WFe2Ni6 (space group C2/m, #12) by r²SCAN => ρλ figure of merit along the worst transport axis 16.0 ×10⁻¹⁶ Ω m², spin polarization P of the electric current 19 %